DFT results

Al5InP4As2 in Cm by LAK → directional harmonic mean hole mass ⟨1/mh*⟩⁻¹ 0.426 m_0
Hf3Se5S in P31m by PBE+D3(BJ) (remark: doubtful) → directional harmonic mean hole mass ⟨1/mh*⟩⁻¹ 0.294 m_0
ordered In₀.₄Ga₀.₄Al₀.₂As₀.₆P₀.₄ in Cm, no. 8 by PBE+D3 → directional harmonic mean hole mass ⟨1/mh*⟩⁻¹ 0.116 m_0
Bi₂Sb₄Te₉ in C2/m, no. 12, two-dimensional structure, 1-layer by PBE+D3(BJ) → directional harmonic mean hole mass ⟨1/mh*⟩⁻¹ 0.718 m_0
Al₄ScYN₆ in Pm, no. 6 by PBE → directional harmonic mean hole mass ⟨1/mh*⟩⁻¹ 0.626 m_0, E_mix (ref. YSc₅N₆ and YAl₅N₆, both P2/m) 70.17 meV atom⁻¹
In2SeS in R3m, sheet, 3 layers by PBE+D3(BJ) (remark: doubtful) → directional harmonic mean hole mass ⟨1/mh*⟩⁻¹ 2.027 m_0
ZrTiO4 in I41/a by PBEsol → directional harmonic mean hole mass ⟨1/mh*⟩⁻¹ 1.665 m_0
AlInS₃ in Cm, no. 8, two-dimensional structure, 2-layer-thick film by PBE+D3(BJ) → directional harmonic mean hole mass ⟨1/mh*⟩⁻¹ 0.517 m_0
BaCaZrTiO6 in F-43m by PBEsol (remark: doubtful) → directional harmonic mean hole mass ⟨1/mh*⟩⁻¹ 1.203 m_0
ordered Sn₀.₅Si₀.₅O₂ in I4₁md, no. 109 by PBEsol → directional harmonic mean hole mass ⟨1/mh*⟩⁻¹ 1.372 m_0, Voigt–Reuss–Hill shear modulus 94.95 GPa, E_VRH 248.4 GPa, elastic stiffness constant C11 411.4 GPa, elastic stiffness constant C12 11.50 GPa, elastic stiffness constant C13 156.3 GPa
ordered Mg₀.₅Cd₀.₅Sn₀.₅Ge₀.₅O₃ in R3, no. 146 by PBEsol → directional harmonic mean hole mass ⟨1/mh*⟩⁻¹ 1.947 m_0, Voigt–Reuss–Hill shear modulus 87.23 GPa, E_VRH 224.9 GPa, elastic stiffness constant C11 319.9 GPa, elastic stiffness constant C12 135.2 GPa, elastic stiffness constant C13 110.6 GPa
ordered In₀.₂₅Ga₀.₇₅Se in P2₁/m, no. 11 by PBEsol+D3(BJ) → directional harmonic mean hole mass ⟨1/mh*⟩⁻¹ 0.203 m_0
MoSeTe, two-dimensional structure by LDA → directional harmonic mean hole mass ⟨1/mh*⟩⁻¹ 0.856 m_0
ScGaYAlN4 in Pm by r2SCAN (remark: doubtful) → directional harmonic mean hole mass ⟨1/mh*⟩⁻¹ 1.304 m_0
TlIn3S4 in I-42m by r2SCAN → directional harmonic mean hole mass ⟨1/mh*⟩⁻¹ 0.477 m_0
SnZrBa₂O₆ in Fm-3m, no. 225 by PBEsol (remark: doubtful) → directional harmonic mean hole mass ⟨1/mh*⟩⁻¹ 1.178 m_0